Computed values

Crystal	Space group	System	experimental value	Functional	Theoretical band gap [eV]
Cu2CdSiS3Se	Cm, no. 8	-	-	r²SCAN	1.2
BN	F-43m	+0.75% shear strain between [110] and [001]	unstrained BN (zincblende, F-43m): band gap 6.4 eV (300 K, indirect)	DD-r²SCANH	6.7
PbSi3CGe3	Amm2	+2.25% biaxial strain in the (010) plane	-	HSE12s	0.0
YTiBr2Cl4	P1	-	-	HSE06+D3(BJ)	2.6